DFT-PBEsol predicts that NbTa4PtAl2 (space group Pm) (on the lattice of NbMo4PtAl2) has a theoretical E_gap of 0.0 eV.
DFT-PBEsol gives monoclinic Sr3Zn2P4 (space group C2/m, monoclinic) a formation energy per atom of -0.9 eV per atom.
DFT-r2SCAN gives MgFeIrSn (space group F-43m) a net magnetization of 0.6 μB/atom.
SevenNet-0 (machine-learned potential) predicts that Cd3SnO (space group Pm-3m) has a second-order elastic constant C11 of 82.61 GPa, a second-order elastic constant C12 of 63.15 GPa and a second-order elastic constant C44 of -2.40 GPa.
DFT (LDA) predicts that trigonal BiSb2Te3 (space group P-3m1, trigonal) has a theoretical E_gap of 0.0 eV.
rev-vdW-DF2 gives monoclinic NbW2S5Te (space group Cm, monoclinic) (under biaxial strain of -1.5% in the (010) plane, other dimensions fixed) a density of states within about 0.2 eV of the Fermi energy of 0.404 states/eV per atom, an E(ε) − E(0) of 4.203 meV per atom and an average in-plane normal stress (+ tensile, − compressive) of -2.150 GPa.
r2SCAN+D4 predicts that CdO (space group Fm-3m) (+1.6% biaxial strain in the (001) plane, other dimensions held) has a density of states within about 0.2 eV of the Fermi energy of 0.073 states/eV per atom.
WC gives monoclinic ordered In0.6Al0.4P (space group C2/m, monoclinic) a density of states within about 0.2 eV of the Fermi energy of 0.454 states/eV per atom.
rMGGAC predicts that scheelite SrWO4 (space group I4_1/a, tetragonal) has a theoretical minimum direct energy gap of 5.050 eV.
mBEEF predicts that trigonal Ca3NbFe2S9 (space group P-3m1, trigonal) (in the Sr3NbFe2S9 lattice) has a net magnetization of 0.6 μB/atom.
MACE-MPA-0 (machine-learned potential) gives LuPt3Ge (space group P4mm) a formation energy per atom of -0.9 eV per atom.
TPSS predicts that hexagonal Mg2PdAl (space group P6_3/mmc, hexagonal) has a theoretical E_gap of 0.0 eV.